Computed values

We ran mBEEF on orthorhombic LaMg₂Pt (Cmcm) and found that its density of states within about 0.2 eV of the Fermi level is 0.545 states/eV per atom.